Simulation summary

[PW91] Cd2ZnTe3 (P3m1), (11-20) surface, 4.5 Å film: ionization potential = 5.33 eV
[rev-vdW-DF2] IrPtSi2 (Pmn2_1), (100) facet, 3.5 Å film: work function = 4.86 eV
[DFT-PBEsol] In5Ga2AlP8 (Pm): mean distance from Ga to its 4 nearest neighbours = 2.401 Å
[PBEsol+D3(BJ)] CdSnS3 (R-3), bismuth substituting for cadmium (Bi_Cd), 1 in 6 (remark: doubtful: it includes the strain energy of another functional's geometry): substitution energy = 0.90 eV